## AgPdTe3 (P-1)
r2SCAN+rVV10 results
density of states at the Fermi level: 0.37 per eV per atom

## La2Mg16Ga (R3m)
r2SCAN results
C11: 85.4 GPa
C12: 22.1 GPa
C13: 13.9 GPa
C33: 95.9 GPa
C44: 32.6 GPa
C14: -1.6 GPa

## GdRhTe (F-43m)
r2SCAN results
5d orbital population per Gd atom (occupied states): 2.2
centroid of the occupied Gd 5d PDOS (E_VBM = 0): -2.81 eV
4f orbital population per Gd atom (occupied states): 7.1
centroid of the occupied Gd 4f PDOS (E_VBM = 0): -5.18 eV
4d orbital population per Rh atom (occupied states): 8.5
centroid of the occupied Rh 4d PDOS (E_VBM = 0): -2.27 eV

## CuAg2Zn6 (Cmmm)
r2SCAN results
hyperbolic bandwidth: 0.00 eV
mean imaginary dielectric constant ε₂ due to interband transitions at wavelengths of 800 to 2500 nm: 40

## V2FeGa (F-43m)
r2SCAN results
ε″ (interband, 3 eV): 28
ε″ (interband, 5 eV): 8.3

## Cs2Cu2AuBr6 (C2/m)
r2SCAN+rVV10 results
density of states at the Fermi level: 0.20 per eV per atom

## Pd6AuBi2 (C2/m)
r2SCAN results
density of states at the Fermi level: 0.37 per eV per atom

## SrAu4 (C2/m)
r2SCAN results
formation enthalpy: -0.49 eV/atom

## Y2PtAuGa4 (Amm2)
r2SCAN results
C11: 165 GPa
C12: 97.0 GPa
C13: 51.2 GPa
C22: 201 GPa
C23: 66.4 GPa
C33: 218 GPa

## Ca6Si2Sb (Immm)
r2SCAN results
3p orbital population per Si atom (occupied states): 4.0
occupied Si 3p band center relative to the Fermi level: -1.91 eV
5s orbital population per Sb atom (occupied states): 1.8
occupied Sb 5s band center relative to the Fermi level: -9.31 eV
5p orbital population per Sb atom (occupied states): 4.9
occupied Sb 5p band center relative to the Fermi level: -2.46 eV

## Ti4Ru5Ge (P4/mmm)
r2SCAN results
C_abs/V of a small sphere in water (400–700 nm): 6.2 μm²/μm³
C_abs/V of a small sphere in water (700–1350 nm): 2.2 μm²/μm³

## Sr3LaB24 (Cmmm)
r2SCAN results
free-carrier plasma energy without interband screening: 3.14 eV
smallest principal Drude plasma energy ħω_p: 2.48 eV
ħω of the lowest plasmon: 1.16 eV
onset of interband transitions: 2.14 eV
width of the transparent region above the plasmon frequency: 0.98 eV
solar absorptivity of the opaque material: 68 %